Computed values

| crystal | space group | case | functional | remark | magnetization M [Bohr magnetons per atom] |
|---|---|---|---|---|---|
| Cr₃Co | Pm3̄n, no. 223 | -1.6% axial strain in the [001] direction | r2SCAN | - | 0.68 |
| ZrFeH | Pmma, no. 51 | - | rVV10 | - | 0.33 |
| V4Pd4AgAu3 | C2 | - | r2SCAN | - | 0.44 |
| Mn₄FePtNi₄ | P4mm, no. 99 | (001) biaxial strain, ε = +1.6% | HSE06 | - | 2.32 |
| thortveitite-type Mn₂P₂O₇ | C2/m, no. 12 | - | LDA | - | 0.91 |
| Ba₇FeBi₂O₂ | I4/mmm, no. 139 | - | TASK | doubtful | 0.49 |
| ErPdAs2 | P4/nmm | - | HISS | not the ground state | 0.59 |
| VMo₂TaS₈ | P3m1, no. 156 | - | r²SCAN-L | - | 0.13 |